DFT results

Calculations on the (100) NaPb2IO6 surface (space group No. 14) (half a plane of Na termination above O, from the bulk band edges) with DFT-HSE06 yield a valence band maximum below the vacuum level of 5.6 eV.
With DFT-r2SCAN, we obtain for the (100) Ruddlesden–Popper NaPrTiO4 surface (NaPrTiO4 termination above NaPrTiO4, from the bulk band edges) (remark: 4f levels left out) a valence band maximum below the vacuum level of 5.1 eV.
Calculations on the (100) Ruddlesden–Popper Ba3Zr2O7 surface (Ba3Zr2O7 termination above Ba3Zr2O7, from the bulk band edges) with DFT-HSE06 yield a valence band maximum below the vacuum level of 5.2 eV.
With DFT-r2SCAN, we obtain for the (101) scheelite-type scandium orthovanadate surface (O termination above O, V and O, from the bulk band edges) a valence band maximum below the vacuum level of 9.5 eV.
With DFT-HSE06, we obtain for the (001) barium plutonate surface (space group No. 62) (2 O termination above O, from the bulk band edges) a valence band maximum below the vacuum level of 5.0 eV.
With DFT-r2SCAN, we obtain for the (11-20) copper chromium diselenide surface (space group No. 160) (CuCrSe2 termination above CuCrSe2, from the bulk band edges) a valence band maximum below the vacuum level of 5.1 eV.
Calculations on the (110) triboron silicide surface (space group No. 74) (B termination above 2 B, from the bulk band edges) with DFT-HSE06 yield a valence band maximum below the vacuum level of 5.2 eV.
With DFT-HSE06, we obtain for the (100) orthorhombic calcium hafnium oxide surface (2 O termination above CaO, from the bulk band edges) a valence band maximum below the vacuum level of 7.5 eV.
Calculations on the (02-21) surface of Sr4SnO6 (space group R-3c) (ending in O over Sr2O (out of Sr2O2) and O, from the bulk band edges) with DFT-r2SCAN yield a valence band maximum below the vacuum level of 4.8 eV.
Calculations on the (110) surface of CuZn2InSe4 (space group I-42m) (ending in Se over 2 Zn, from the bulk band edges) with DFT-HSE06 yield a valence band maximum below the vacuum level of 5.9 eV.
With r2SCAN+rVV10, we obtain for the (201) PbSn3Te4 surface (space group No. 65) (PbSn3Te4 termination above PbSn3Te4, from the bulk band edges) a valence band maximum below the vacuum level of 3.9 eV.
With r2SCAN+U, we obtain for the (110) Ca2Ni3O8 surface (space group No. 12) (O termination above O and Ca, from the bulk band edges) a valence band maximum below the vacuum level of 5.8 eV.
Calculations on the (11-20) rubidium nickel trichloride surface (space group No. 194) (Cl termination above RbNiCl, from the bulk band edges) with r2SCAN+U yield a valence band maximum below the vacuum level of 7.3 eV.
With DFT-HSE06, we obtain for the (210) B3 magnesium monosulfide surface (half a plane of Mg termination above S, from the bulk band edges) a valence band maximum below the vacuum level of 7.1 eV.
Calculations on the (101) T′-neodymium copper oxide surface (space group No. 139) (CuO termination above O, from the bulk band edges) with DFT-r2SCAN (remark: 4f levels left out) yield a valence band maximum below the vacuum level of 5.8 eV.
Calculations on the (010) M'-ytterbium orthotantalate surface (2 O termination above Yb, from the bulk band edges) with DFT-r2SCAN yield a valence band maximum below the vacuum level of 7.8 eV.